Computed values

formula & space group & case & method & result & experimental value \\
\hline
LaYTe$_3$ & Fddd, No. 70 & - & r2SCAN+rVV10 & formation energy per atom -1.72 eV per atom & - \\
zinc-blende AlP & F-43m & start: r²SCAN & G0W0 from r2SCAN & minimum direct G0W0 band gap (r2SCAN starting point) 4.50 eV; difference between the direct and fundamental band gaps (G0W0 from r2SCAN) 1.77 eV & smallest direct gap = 3.6 eV (298 K, at zone centre) \\